DFT results

r2SCAN0 predicts that ordered BaZr0.5Ti0.5O3 (I4mm) (with the lattice vectors of Pb2ZrTiO6) has a calculated min. direct gap of 5.057 eV.
rigid-ion Morse (force field) predicts that monocalcium ferrite (Cmcm) (uniaxial [001] strain of +2%) has an average volume per atom of 10.4 Å³/atom.
PBEsol gives HgBi2TiO6 (P4mm) (at 6 GPa) a calculated min. direct gap of 2.013 eV.
WC gives a sheet of GeBiSbTe4 an average electron effective mass of 0.09 m₀.